Formula	Symmetry	Theory	Bulk elastic modulus [GPa]
Ga2AlInO6	Cm	MACE-MPA-0 (machine-learned potential)	141